Compound & Space group & System & Functional & Result \\
\hline
CaGeO$_3$ perovskite (001) & Pnma, No. 62 & film thickness 10.5 Å & LDA & calculated band gap 1.7 eV \\
ordered W$_{0.25}$Mo$_{0.75}$SSe$_{0.5}$Te$_{0.5}$ & P3m1, No. 156 & neutral v$_{Se}$ (site 2 of 2), 36 atoms/cell & HSE06+D3(BJ) & calculated gap between filled and empty levels 0.069 eV \\